Calculated properties

bare a-Al₂O₃, inhibitor layer of (dimethylamino)trimethylsilane (bound by SiMe3(NMe2) → SiC4H12N* + CH3*), surface cell area 1.11 nm² / r2SCAN+rVV10 (remark: this method missed its lab check on layers' densities and losses; one more molecule would fit; one patch of a glass that a learned potential made) / differential adsorption reaction energy per molecule, 0 → 0.9 molecules/nm² (negative = exothermic) -2.62 eV / differential adsorption reaction energy per molecule, 0.9 → 1.8 molecules/nm² (negative = exothermic) -0.63 eV